[DFT (PBEsol)] Sr2Zn6Ga3 (P-62m), (10-10) surface, 6.7 Å film: surface energy per unit area = 0.82 J/m2
[PET-OMat-S (machine-learned potential)] CaLa2Pt2PdSn3 (Amm2), (010) surface, 13.1 Å film: surface energy per unit area = 0.91 J/m2
[r2SCAN+rVV10] tetragonal TlS (I4/mcm), (100) surface, 3.8 Å film (remark: doubtful: it includes the strain energy of another functional's geometry): surface energy per unit area = 0.34 J/m2
[HSE06 hybrid DFT] AgCu6 (Immm, #71), (110) surface plane, 10.5 Å slab (remark: doubtful: it includes the strain energy of another functional's geometry): surface energy per unit area = 1.15 J/m2
[DFT (PBEsol)] YbZnSn (P63mc), (10-10) surface, 11.9 Å film: surface energy per unit area = 1.29 J/m2
[DFT-LDA] Pd6SnTe2 (P-62m, #189), (10-10) surface plane, 19.3 Å slab (remark: doubtful: it includes the strain energy of another functional's geometry): surface energy per unit area = 1.06 J/m2
[r2SCAN meta-GGA] Ba2AuP (Fm-3m), (110) surface, 8.3 Å film: surface energy per unit area = 0.56 J/m2
[r2SCAN meta-GGA] Ge4Ir2LaSr (Amm2, #38), (010) surface plane, 8.8 Å slab: surface energy per unit area = 1.18 J/m2
[HISS] Ag2GeMgSe4 (I-4, #82), (100) surface plane, 11.9 Å slab (remark: doubtful: it includes the strain energy of another functional's geometry): surface energy per unit area = 0.58 J/m2
[r2SCAN+SOC] Al2RhTa (P4/mmm, #123), (110) surface plane, 8.3 Å slab: surface energy per unit area = 2.16 J/m2
[DFT (PBEsol)] At6Rb2Te (I4/m, #87), (101) surface plane, 20.2 Å slab: surface energy per unit area = 0.08 J/m2
[PET-OMat-S (machine-learned potential)] TaMoO4 (I41md), (100) surface, 3.4 Å film: surface energy per unit area = 1.26 J/m2
[HSE12s] Pd4Zn5Zr (P4/mmm, #123), (110) surface plane, 4.3 Å slab (remark: doubtful: it includes the strain energy of another functional's geometry): surface energy per unit area = 1.27 J/m2
[HSE06 hybrid DFT] Hf3Au5 (P4/mmm), (110) surface, 9.9 Å film (remark: doubtful: it includes the strain energy of another functional's geometry): surface energy per unit area = 1.30 J/m2
[DFT-LDA] ZrNiCuSi2 (I-4m2), (100) surface, 3.7 Å film (remark: doubtful: it includes the strain energy of another functional's geometry): surface energy per unit area = 2.35 J/m2
[r2SCAN+SOC] In2Nb5 (C2/m, #12), (100) surface plane, 14.9 Å slab (remark: doubtful: it includes the strain energy of another functional's geometry): surface energy per unit area = 2.02 J/m2
[DFT (PBEsol)] S3V2 (R-3c, #167), (10-11) surface plane, 7.0 Å slab (remark: doubtful): surface energy per unit area = 1.33 J/m2
[r2SCAN meta-GGA] ScNi2Ga (Fm-3m), (110) surface, 8.4 Å film: surface energy per unit area = 1.47 J/m2
[PET-OMAD-S (machine-learned potential)] Ga4ScZr (Imm2, #44), (010) surface plane, 9.8 Å slab: surface energy per unit area = 1.54 J/m2
[HSE06 hybrid DFT] Al4As4CdSe (R3m, #160), (11-20) surface plane, 4.0 Å slab: surface energy per unit area = 0.54 J/m2
[DFT (PBEsol)] AgMgSn (F-43m, #216), (110) surface plane, 18.2 Å slab: surface energy per unit area = 0.86 J/m2
[DFT-LDA] MgZn4O5 (Immm), (010) surface, 4.3 Å film: surface energy per unit area = 0.98 J/m2
[DFT (PBEsol)] NbSiY (P4/nmm, #129), (001) surface plane, 15.4 Å slab: surface energy per unit area = 0.97 J/m2
[SevenNet-0 (machine-learned potential)] Ni2Si2TiW (P2_1/m, #11), (010) surface plane, 9.0 Å slab: surface energy per unit area = 2.01 J/m2